DFT results

According to hybrid DFT (HSE06), monoclinic (P21/c) ZrO2 with Gd on 3.12% of the cation sites and F on 1.56% of the anion sites (stress-free, one quasi-random Zr31GdO63F cell) (remark: not checked against measurements; 4f levels left out) has a theoretical band gap (counting any defect levels) of 5.3 eV. At the transition-state theory on r2SCAN+rVV10 level, the reaction Ta(NtBu)(NMe2)3 → Ta(NtBu)(NMe2)2* + NMe2* (Ta(NtBu)(NMe2)3 = (tert-butylimido)tris(dimethylamido)tantalum) at a full inhibitor layer of aniline (bound by aniline → C6H6N* + ½ H2; 1.9 per nm²), less one molecule per cell, on clean Ru(0001) surface (cell footprint 1.57 nm², gas pressure set to 10 Pa) (remark: not checked against measurements; with estimated vibrations) shows a Arrhenius activation energy of the reaction from the adsorbed state (250 °C) of 1.26 eV, a log10 of the prefactor of the reaction from the adsorbed state in s⁻¹ (250 °C) of 13.1, a log10 of the rate constant of the reaction from the adsorbed state in s⁻¹ (250 °C) of 0.9, a log10 of the reverse rate constant in s⁻¹ (250 °C) of 8.5 and a log10 of the forward rate per site in s⁻¹, ignoring the reverse reaction (250 °C) of 0.9. According to one-shot HSE06 on r2SCAN+rVV10 orbitals and geometries, a freestanding (100)-oriented film of TiO2 in the α-PbO2 structure (Pbcn, 2 cation layers thick) (indices defined for lattice constants 4.5, 5.5, 4.9 Å, nothing adsorbed) (remark: not checked against measurements; the film left that phase as it relaxed, and what it became depends on the search) has an excess energy per surface area (mean of both faces, relative to the crystal) of 1.168 J/m². At the DFT (r2SCAN) level, the Σ57 (445)[1-10] symmetric tilt grain boundary in CsCl-type NiAl (remark: not checked against measurements; the cut leaves faces that lie above the crystal's plain ones) shows a work of separation of 3.72 J/m². According to DFT-PBEsol, the (001) twin boundary in monoclinic HfO2 (remark: not checked against measurements; may depend on the cell's size) has a grain boundary energy of 0.518 J/m². According to PBE0-D3(BJ), gaseous [Zn(OSiMe3)2]2 has a shortest Zn-O distance (centre to ligand) of 1.777 Å, a longest Zn-O distance (centre to ligand) of 1.949 Å, an intrinsic atomic orbital charge on the central Zn of 1.49 e, a Bader charge on the central Zn of 1.32 e and a distance between the two central atoms of 2.842 Å. According to RPBE//r2SCAN+rVV10, the etch step (*N)2(*NH)Si(OCH3) + H2O(g) → (*N)2Si(OCH3)(OH)···*NH2 (H2O adding across the Si-N back bond (to *NH)) on β-Si3N4(0001) with 6.0 NH2 and 6.0 NH per nm² (1.50 nm² cell) (remark: not checked against measurements) has an adsorption energy before reaction (negative if bound) of -0.13 eV and a reaction energy (from the separated reactants to the product) of 1.56 eV. At the transition-state theory on optB88-vdW//r2SCAN+rVV10 level, the reaction O-H* + Ru(tmm)(CO)3 → O-Ru(CO)3(tmm·H)* (Ru(tmm)(CO)3 = tricarbonyl(trimethylenemethane)ruthenium) at a full inhibitor layer of 1,3-dimethylimidazol-2-ylidene (bound by IMe + H* → C5H9N2*; 0.7 per nm²) on amorphous SiO2 with 4.1 OH/nm² (cell footprint 1.45 nm², gas pressure set to 10 Pa) (remark: not checked against measurements; one patch of a glass that a learned potential made; the product can fall back, so it assumes a further step that takes 1 s; the slab has a lower form; with estimated vibrations) shows a log10 of the net rate per site in s⁻¹, ignoring competing reactions (150 °C) of -7.1, a log10 of the net rate per site in s⁻¹, ignoring competing reactions (250 °C) of -8.5 and a log10 of the net rate per site in s⁻¹, ignoring competing reactions (350 °C) of -9.4.